{"compound": "Al2ScYN4", "space_group": "I-4m2", "method": "HSE06", "mass density [g/cm³]": 4.654, "average nearest-neighbour interatomic distance [Å]": 2.030, "a [Å]": 4.544, "c-axis length [Å]": 8.427, "⟨dNN⟩ (Al site, 2-fold coordination) [Å]": 1.956}
{"compound": "Au4Pd3Sc2", "space_group": "C2/m", "method": "r2SCAN", "mass density [g/cm³]": 13.09, "average nearest-neighbour interatomic distance [Å]": 2.820, "a [Å]": 9.269, "b-axis length [Å]": 4.078, "c-axis length [Å]": 8.568, "∠(a, c) of the conventional cell [deg]": 110.3}
{"compound": "MnCrVGe", "space_group": "F-43m", "system": "-3.6% axial strain in the [110] direction", "method": "PBEsol", "remark": "doubtful", "mass density [g/cm³]": 8.105, "average nearest-neighbour interatomic distance [Å]": 2.450, "shortest Cr–neighbor distance in the first coordination shell [Å]": 2.456, "longest Cr bond length in the first coordination shell [Å]": 2.515, "average transverse strain [%]": 1.264}
{"compound": "Al3SiCP2N", "space_group": "Pm", "method": "r2SCAN", "mass density [g/cm³]": 2.797, "average nearest-neighbour interatomic distance [Å]": 2.015, "a [Å]": 5.696, "b-axis length [Å]": 3.382, "c-axis length [Å]": 6.073, "∠(a, c) of the conventional cell [deg]": 90.02}
{"compound": "Au2GeO3", "space_group": "Imm2", "method": "r2SCAN", "mass density [g/cm³]": 9.439, "average nearest-neighbour interatomic distance [Å]": 1.889, "a [Å]": 2.972, "b-axis length [Å]": 12.20, "c-axis length [Å]": 4.995, "⟨dNN⟩ (Au site, 3-fold coordination) [Å]": 2.347}
{"compound": "Ag2SrGeS2Se2", "space_group": "P2_12_12", "method": "HSE06", "mass density [g/cm³]": 5.049, "average nearest-neighbour interatomic distance [Å]": 2.442, "a [Å]": 6.923, "b-axis length [Å]": 7.216, "c-axis length [Å]": 7.874}
{"compound": "CdAuSn", "space_group": "F-43m", "method": "r2SCAN", "mass density [g/cm³]": 10.08, "average nearest-neighbour interatomic distance [Å]": 2.840, "a [Å]": 6.558, "⟨dNN⟩ (Cd site, 4-fold coordination) [Å]": 2.840}
{"compound": "PuAl3", "space_group": "Pm-3m", "system": "+1.5% biaxial strain in the (001) plane", "method": "PBEsol", "mass density [g/cm³]": 7.095, "average nearest-neighbour interatomic distance [Å]": 2.985, "shortest Al–neighbor distance in the first coordination shell [Å]": 2.985, "longest Al bond length in the first coordination shell [Å]": 3.020, "ε⊥ (normal to the (001) plane) [%]": -0.878, "lab value": "unstrained PuAl3 (cubic, Pm-3m): density = 6.862 g/cm³ (form stable above 1483 K, X-ray density)"}
{"compound": "Sb3AlN2As2", "space_group": "P3m1", "method": "r2SCAN", "mass density [g/cm³]": 5.049, "average nearest-neighbour interatomic distance [Å]": 2.311, "a [Å]": 3.665, "c-axis length [Å]": 16.11}
{"compound": "GdAuOSe", "space_group": "P4/nmm", "method": "PBEsol", "mass density [g/cm³]": 10.44, "average nearest-neighbour interatomic distance [Å]": 2.529, "a [Å]": 3.929, "c-axis length [Å]": 9.263, "⟨dNN⟩ (Au site, 8-fold coordination) [Å]": 2.786}
{"compound": "Cu2MgSiSSe3", "space_group": "Cm", "system": "ordered, space group Cm, 50% unlike pairs", "method": "HSE06", "mass density [g/cm³]": 4.338, "average nearest-neighbour interatomic distance [Å]": 2.288, "a [Å]": 11.03, "b-axis length [Å]": 7.937, "c-axis length [Å]": 7.844, "∠(a, c) of the conventional cell [deg]": 90.48}
{"compound": "Fe5Nb4Sc", "space_group": "P4/mmm", "method": "PBEsol", "mass density [g/cm³]": 8.275, "average nearest-neighbour interatomic distance [Å]": 2.606, "a [Å]": 3.026, "c-axis length [Å]": 15.25, "⟨dNN⟩ (Nb site, 8-fold coordination) [Å]": 2.608}